Calculated properties

We ran HSE on an As vacancy with added 2 H near the interface of Al2O3 on Ga-terminated GaAs(001) (1.7 Å into the GaAs from interface 1, the upper cation-terminated (001) face of GaAs against Al2O3) (remark: one site in one model) and found that its net spin polarization N↑ − N↓ in charge state -3 is 0.00 μB.